Computed values

Crystal & System & Functional & Remark & Result \\
\hline
amorphous HfO$_{2}$ surface bearing 6.7 OH groups per nm² & tetrakis(dimethylamido)hafnium adsorbed on a full inhibitor layer of butanoic acid (bound by nPrCOOH + OH* → C4H7O2* + H2O; 5.0 per nm²), surface cell area 1.19 nm² & transition-state theory on optB88-vdW//r2SCAN+rVV10 & not checked against measurements; one patch of a glass that a learned potential made; with estimated vibrations & log10 of the molecular desorption rate constant in s⁻¹ at 150 °C 8.9; log10 of the molecular desorption rate constant in s⁻¹ at 250 °C 10.9; log10 of the molecular desorption rate constant in s⁻¹ at 350 °C 12.2 \\
bare Cu(111) & HfI4 adsorbed on a full inhibitor layer of butylphosphonic acid (bound by BuPO3H2 → PC4H10O3* + ½ H2; 5.4 per nm²), less one molecule per cell,, 1.48 nm² cell & transition-state theory on optB88-vdW//r2SCAN+rVV10 & not checked against measurements; the reference layer relaxed to a lower form; with estimated vibrations & log10 of the molecular desorption rate constant in s⁻¹ at 150 °C 12.8 \\
SiOCH, modeled as methylated amorphous SiO$_{2}$ with 2.8 Si-CH$_{3}$ and 1.4 OH per nm² & N2H4 adsorbed on a full inhibitor layer of acetic acid (bound by AcOH + OH* → C2H3O2* + H2O; 0.7 per nm²), surface cell area 1.45 nm² & transition-state theory on optB88-vdW//r2SCAN+rVV10 & r2SCAN+rVV10 missed its lab check on layers' densities and losses; one patch of a glass that a learned potential made; the slab may have a lower form & log10 of the molecular desorption rate constant in s⁻¹ at 150 °C 11.7; log10 of the molecular desorption rate constant in s⁻¹ at 250 °C 12.8 \\
pristine (100) surface of TiN & Mo(CO)6 adsorbed on a full inhibitor layer of methanethiol (bound by MeSH → CH3S* + ½ H2; 6.2 per nm²), surface cell area 1.78 nm² & transition-state theory on r2SCAN+rVV10 & not checked against measurements; with estimated vibrations & log10 of the molecular desorption rate constant in s⁻¹ at 150 °C 12.7 \\
bare W(110) & tetrakis(dimethylamido)hafnium adsorbed on a full inhibitor layer of butanethiol (bound by BuSH → C4H9S* + ½ H2; 6.1 per nm²), less one molecule per cell,, 1.48 nm² cell & transition-state theory on optB88-vdW//r2SCAN+rVV10 & not checked against measurements; the reference layer relaxed to a lower form; with estimated vibrations & log10 of the molecular desorption rate constant in s⁻¹ at 150 °C 10.1; log10 of the molecular desorption rate constant in s⁻¹ at 250 °C 11.8; log10 of the molecular desorption rate constant in s⁻¹ at 350 °C 13.0 \\
bare Ru(0001) & bis(cyclopentadienyl)cobalt adsorbed on a full inhibitor layer of acetic acid (bound by AcOH → C2H3O2* + ½ H2; 7.6 per nm²), less one molecule per cell,, 1.57 nm² cell & transition-state theory on optB88-vdW//r2SCAN+rVV10 & not checked against measurements; with estimated vibrations & log10 of the molecular desorption rate constant in s⁻¹ at 150 °C 11.2; log10 of the molecular desorption rate constant in s⁻¹ at 250 °C 12.3; log10 of the molecular desorption rate constant in s⁻¹ at 350 °C 12.9 \\
β-Si3N4(0001) with 6.0 Cl and 6.0 NH per nm² & HfCl4 adsorbed, 1.50 nm² cell & transition-state theory on HSE06-D3(BJ)//r2SCAN+rVV10 & not checked against measurements & log10 of the molecular desorption rate constant in s⁻¹ at 150 °C 11.9; log10 of the molecular desorption rate constant in s⁻¹ at 250 °C 12.7 \\
Cu2O(100) with 5.6 bridging OH per nm² (a model of copper's native oxide), carrying the product of Ru(C6H6)(chd) → C12H13Ru* + H* (by C-H scission, and then H2O leaves to the gas, taking the surface's OH with it) & H2 adsorbed, surface cell area 1.43 nm² & transition-state theory on rev-vdW-DF2//r2SCAN+rVV10 & not checked against measurements; the precursor's own reaction is doubtful & log10 of the molecular desorption rate constant in s⁻¹ at 450 °C 13.1 \\